r2SCAN with spin–orbit coupling predicts that valence-band holes in wurtzite boron arsenide (space group P6_3mc, hexagonal) has a largest ratio of power factor to scattering time at 300 K of 3.8 ×10¹⁰ W/(m K² s), a largest ratio of power factor to scattering time at 600 K of 13 ×10¹⁰ W/(m K² s) and a largest ratio of power factor to scattering time at 900 K of 26 ×10¹⁰ W/(m K² s).
r2SCAN and r2SCAN+rVV10 gives GaGeSe (space group R-3m, rhombohedral) a maximum polar LO phonon wavenumber of 286 1/cm.
r2SCAN gives vanadium antimonate (VSbO4) (space group I4_1md, tetragonal) (at a temperature of 600 K) a phonon frequency below which 50% of the heat is carried for a grain size of 100 nm of 119 1/cm and a phonon frequency below which 90% of the heat is carried for a grain size of 100 nm of 295 1/cm.
Measurements on Hf (P63/mmc) find a thermal conductivity of 23 W/(m K) (hcp, 300 K) and a thermal conductivity of 22.9 W/(m K). r2SCAN gives hcp hafnium (at a temperature of 300 K) (remark: metallic, and in good metals electrons carry most of the heat; the lattice part leaves out scattering by electrons, so may be too high) a Wiedemann–Franz estimate of κ_e at T = 300 K of 26 W/mK, an a-axis phonon thermal conductivity κ_ph of 18 W/mK, a κ_L along b of 18 W/mK and a LTC along the c-axis of 18 W/mK.
HSE06 with spin–orbit coupling predicts that holes in ScSeS (space group C2/m) has a largest ratio of power factor to scattering time at 300 K with a thermopower of at least 100 μV/K in magnitude of 24 ×10¹⁰ W/(m K² s).
HSE06 with spin–orbit coupling predicts that holes in AgInP2Se6 (space group P-31c) has a Seebeck coefficient (1e+18 cm⁻³ doping, 600 K) of 722 μV K⁻¹, a Seebeck coefficient (1e+19 cm⁻³ doping, 600 K) of 523 μV K⁻¹, a Seebeck coefficient (1e+20 cm⁻³ doping, 600 K) of 327 μV K⁻¹ and a Seebeck coefficient (1e+21 cm⁻³ doping, 600 K) of 142 μV K⁻¹.
r2SCAN+U predicts that Cu2NiGeO4 (space group P2/m, monoclinic) has a Cu RMS displacement per axis at 0 K of 0.047 Å, a Ni RMS displacement per axis at 0 K of 0.037 Å, a Ge RMS displacement per axis at 0 K of 0.033 Å and an O RMS displacement per axis at 0 K of 0.050 Å.
r2SCAN with spin–orbit coupling predicts that negative charge carriers (e⁻) in Ca3ZnGe5O14 (space group P321, trigonal) has a Seebeck coefficient (1e+18 cm⁻³ doping, 300 K) of -374 μV K⁻¹, a Seebeck coefficient (1e+19 cm⁻³ doping, 300 K) of -187 μV K⁻¹ and a Seebeck coefficient (1e+20 cm⁻³ doping, 300 K) of -55 μV K⁻¹.
r2SCAN predicts that HfCuSiAs (space group P4/nmm) has a Hf RMS displacement per axis at 298 K of 0.060 Å, a Cu RMS displacement per axis at 298 K of 0.092 Å, a Si RMS displacement per axis at 298 K of 0.068 Å and an As RMS displacement per axis at 298 K of 0.067 Å.
HSE06 with spin–orbit coupling predicts that valence-band holes in YHfSbO6 (space group P-31c, trigonal) (remark: The holes are so heavy that they may hop rather than move in bands, which the calculation assumes) has a largest ratio of power factor to scattering time at 300 K of 26 ×10¹⁰ W/(m K² s), a largest ratio of power factor to scattering time at 600 K of 30 ×10¹⁰ W/(m K² s) and a largest ratio of power factor to scattering time at 900 K of 29 ×10¹⁰ W/(m K² s).
r2SCAN predicts that SrCaGe (space group Pnma, orthorhombic) (at a temperature of 600 K) has an a-axis phonon thermal conductivity κ_ph of 0.88 W/mK, a κ_L along b of 0.97 W/mK and a LTC along the c-axis of 0.98 W/mK.
r2SCAN gives Cr4GeSe8 (space group F-43m) (at 600 K) (remark: metallic, and in good metals electrons carry most of the heat; the lattice part leaves out scattering by electrons, so may be too high) a lattice thermal conductivity of 3.7 W/mK, a lattice thermal conductivity κ_pure of isotopically pure material of 3.7 W/mK, a κ_ph with boundary scattering for 100 nm grains of 2.2 W/mK, a thermal diffusivity due to phonons of 2.0 mm²/s, a heat capacity at constant volume (C_v) of 1.83 MJ/(m³ K) and a heat-capacity-weighted anharmonic phonon linewidth as a percentage of frequency of 2.1.